r2SCAN+rVV10 run on isolated slab with 5 metal-atom layers built from bulk P42/nmc HfO2 in the (110) orientation, 3.6 x 3.6 x 5.2 Å reference cell for hkl, uncovered surfaces, symmetry kept fixed (remark: this method missed its lab check; keeps its phase only while its symmetry is held) finished: change from the bulk in the spacing between cation layers 1 and 2 (counted from the surface, mean of both faces) = 2.5 %, change from the bulk in the spacing between cation layers 2 and 3 (counted from the surface, mean of both faces) = 1.2 %
r2SCAN+rVV10 run on isolated slab with 5 metal-atom layers built from bulk P42/nmc ZrO2 in the (101) orientation, H2O adsorbed on both surfaces at 6 per 45 Å² each, indexed to lattice parameters 3.6, 3.6 and 5.2 Å (remark: not checked against measurements) finished: change from the bulk in the spacing between cation layers 1 and 2 (counted from the surface, mean of both faces) = 1.0 %, change from the bulk in the spacing between cation layers 2 and 3 (counted from the surface, mean of both faces) = 0.5 %
r2SCAN+rVV10 run on m-Hf0.5Zr0.5O2 (001) slab in vacuum (P21/c, 6 cation layers), Hf/Zr/Hf/Zr plane sequence, 1 O replaced per side per 27 Å² cell, with 2 Cl for every O removed (remark: not checked against measurements) finished: change from the bulk in the spacing between cation layers 1 and 2 (counted from the face with the higher vacuum level) = -8.0 %, change from the bulk in the spacing between cation layers 2 and 3 (counted from the face with the higher vacuum level) = -2.7 %, change from the bulk in the spacing between cation layers 3 and 4 (counted from the face with the higher vacuum level) = -1.9 %, change from the bulk in the spacing between cation layers 4 and 5 (counted from the face with the higher vacuum level) = -2.8 %, change from the bulk in the spacing between cation layers 5 and 6 (counted from the face with the higher vacuum level) = -8.3 %